Calculated properties

ordered MoSe0.5S0.5Te, ultrathin sheet; rSCAN (remark: doubtful); ionization potential (IP) 6.0 eV
TiTaSi2 in Immm, no. 71, antimony atom occupying a silicon lattice site, biaxially strained by +1% in the ordered crystal's own (010) plane, 1 out of 16; DFT (PBEsol) (remark: doubtful: it includes the strain energy of another functional's geometry); substitutional energy 1.3 eV
WMoGeSi3 in P4mm, neutral Si-on-Ge antisite, 24-atom cell, from the pure elements; DFT (PBE) (remark: doubtful: it includes the strain energy of another functional's geometry); ΔEf -0.8 eV
Ni2Ag3, (100) film, about 8 Å thick; DFT (PBE); maximum local spin moment 0.308 μB
Ag6LiInS4 in I222, no. 23; PBE+D3(BJ); conduction-band effective mass 1.23 m_0
Fe3Ni2(110) surface in C2/m, no. 12, 7.5 Å thick; DFT (PBEsol); DOS within ~0.2 eV of EF 1.107 states/eV per atom; spin polarization near the Fermi level -65.20 %; maximum local spin moment 2.805 μB
CuGaSTe(11-20) surface in R3m, no. 160, 4.0 Å thick; PBE+D3(BJ); CBM depth below vacuum 3.6 eV
Cs2SiF6(110) surface in Fm-3m, no. 225, 6.3 Å thick; MS2; CBM depth below vacuum 1.0 eV
ordered Mg0.75Cd0.125Hg0.125F2 in C2/m, no. 12; HSE06@PBE; computed electronic band gap 5.5 eV
ordered Cd0.5Zn0.5Se in Pmc21, no. 26; DFT (PBEsol); cell volume per atom 25 A^3/atom
ScInGa4Al6N12 in P1, no. 1; DFT (PBEsol) (remark: doubtful: it relaxed to a cell whose proportions differ from the given one's by over 8%); formation energy per atom -1.1 eV per atom
Ta2NbSi6 in C222, no. 21, zirconium atom occupying a niobium lattice site, site fraction 1/4; PET-OMat-S (machine-learned potential); substitutional energy 0.2 eV